| formula | symmetry | system | functional | remark | root mean square deviation (RMSD) of atomic positions from the lattice sites [Å] | maximum principal strain across cells, referenced to the volume-matched perfect crystal, with an uncertainty of up to 2 percentage points [%] |
|---|---|---|---|---|---|---|
| orthorhombic TiSi | Pnma, orthorhombic | vacancies created by randomly removing Si atoms, 12% Si-site defects, equivalent to 6.2 in every 100 lattice sites, spins initialized ferromagnetically | DFT-PBEsol | relaxed without spin | 0.07 | 1.0 |
| orthorhombic TiSi$_{2}$ | Fddd, orthorhombic | random substitution of titanium by zirconium, Ti-site fraction 19%, overall site fraction 6.2/100 | DFT-PBEsol | - | 0.05 | 0.2 |
| NiAl | Pm-3m | randomly placed Zn atoms on Al sites, 11.8 per 100 lattice sites, or 24% of the Al sites | DFT-PBEsol | - | 0.02 | 0.2 |
| cubic Rh | Fm$\bar{3}$m, cubic | random substitution of rhodium by silver, c = 2.9/100 per lattice site | DFT-PBEsol | - | 0.03 | 0.1 |
| cubic Ir | Fm$\bar{3}$m, cubic | random substitution of iridium by platinum, c = 25.0/100 per lattice site | DFT-PBEsol | - | 0.03 | 0.1 |
| tetragonal CuAl$_{2}$ | I4/mcm, tetragonal | random substitution of copper by palladium, Cu-site fraction 36%, overall site fraction 11.9/100 | DFT-PBEsol | - | 0.06 | 1.3 |